{"formula": "Co", "sg": "Fm-3m, no. 225", "case": "aluminum impurity atom on the (111) facet, unreconstructed (332) vicinal face, close-packed B ledges with triangular microfacets, 11.3 Å terraces, Al(ad) in an hcp hollow on the terrace, one per 7.3 Å of ledge", "xc": "GGA-PBEsol", "magnetic moment on the Al atom [Bohr magnetons]": 0.0}